δ-tungsten mononitride, using the WC cell parameters
functional: PET-OMat-S (machine-learned potential)
Hill shear modulus: 117.6 GPa
modulus of elasticity (Hill average): 315.5 GPa
elastic modulus C11: 525.9 GPa
elastic modulus C12: 176.2 GPa
elastic modulus C13: 259.1 GPa
elastic modulus C33: 566.5 GPa
experiment: unstrained WN (phase not stated): Young's modulus = 390 GPa (single crystal)

SrAsFeMnO6 (space group R3)
functional: PET-OMat-S (machine-learned potential)
remark: not the ground state
Hill shear modulus: 63.47 GPa
modulus of elasticity (Hill average): 155.5 GPa
elastic modulus C11: 213.4 GPa
elastic modulus C12: 79.98 GPa
elastic modulus C13: 38.74 GPa
elastic modulus C33: 139.2 GPa

Si3P4 (space group P31c)
functional: PET-MAD-S 1.6 (machine-learned potential)
Hill shear modulus: 37.48 GPa
modulus of elasticity (Hill average): 94.52 GPa
elastic modulus C11: 121.3 GPa
elastic modulus C12: 44.99 GPa
elastic modulus C13: 32.53 GPa
elastic modulus C33: 130.1 GPa

AlGa5P3As3 (space group Cm)
functional: PET-OMat-S (machine-learned potential)
Hill shear modulus: 42.89 GPa
modulus of elasticity (Hill average): 106.1 GPa

Si3GeSn2 (space group Imm2)
functional: MACE-MPA-0 (machine-learned potential)
Hill shear modulus: 21.79 GPa
modulus of elasticity (Hill average): 58.64 GPa
ν_H: 0.345
Vickers hardness (empirical model): 3.291 GPa
speed of sound (longitudinal, polycrystalline): 4.619 km s⁻¹
transverse wave speed c_T in a polycrystalline solid: 2.244 km s⁻¹

Ge3Sn3N8 (space group Pm)
functional: MACE-MPA-0 (machine-learned potential)
Hill shear modulus: 41.08 GPa
modulus of elasticity (Hill average): 111.2 GPa
ν_H: 0.353
Vickers hardness (empirical model): 6.203 GPa
speed of sound (longitudinal, polycrystalline): 5.752 km s⁻¹
transverse wave speed c_T in a polycrystalline solid: 2.740 km s⁻¹

Mg4CdS3Se2 (space group R3m)
functional: PET-MAD-S 1.6 (machine-learned potential)
Hill shear modulus: 18.76 GPa
modulus of elasticity (Hill average): 50.40 GPa
elastic modulus C11: 80.70 GPa
elastic modulus C12: 44.50 GPa
elastic modulus C13: 36.04 GPa
elastic modulus C33: 88.31 GPa

Cd2SSe (space group R3m)
functional: Stillinger-Weber (force field)
Hill shear modulus: 35.93 GPa
modulus of elasticity (Hill average): 89.13 GPa
elastic modulus C11: 107.9 GPa
elastic modulus C12: 33.72 GPa
elastic modulus C13: 30.07 GPa
elastic modulus C33: 111.6 GPa

Fe3Mn (space group Cmmm)
functional: MEAM (force field)
Hill shear modulus: 46.86 GPa
modulus of elasticity (Hill average): 128.3 GPa
ν_H: 0.369
speed of sound (longitudinal, polycrystalline): 5.404 km s⁻¹
transverse wave speed c_T in a polycrystalline solid: 2.459 km s⁻¹
Debye temperature Θ_D from the average sound velocity: 361.3 K

Co2Ag (space group P-3m1)
functional: PET-OMat-S (machine-learned potential)
Hill shear modulus: 56.69 GPa
modulus of elasticity (Hill average): 150.0 GPa
elastic modulus C11: 258.6 GPa
elastic modulus C12: 117.3 GPa
elastic modulus C13: 75.08 GPa
elastic modulus C33: 231.6 GPa

InAlO3 (space group R-3)
functional: SevenNet-0 (machine-learned potential)
Hill shear modulus: 75.74 GPa
modulus of elasticity (Hill average): 198.6 GPa
elastic modulus C11: 306.5 GPa
elastic modulus C12: 138.3 GPa
elastic modulus C13: 104.5 GPa
elastic modulus C33: 277.6 GPa

In2SeS (space group P3m1)
functional: MACE-MPA-0+D3(BJ) (machine-learned potential)
Hill shear modulus: 16.18 GPa
modulus of elasticity (Hill average): 40.86 GPa
elastic modulus C11: 71.64 GPa
elastic modulus C12: 26.69 GPa
elastic modulus C13: 8.35 GPa
elastic modulus C33: 43.05 GPa